Q: What does r2SCAN meta-GGA give for Ru at the Σ11 (113)[1-10] STGB in bcc Mo (one solute atom per 0.99 nm²) (remark: this method missed its lab check)?
A: The ΔE_seg for the most stable segregation site, bulk Mo substitutional reference (negative = attractive) is -1.11 eV.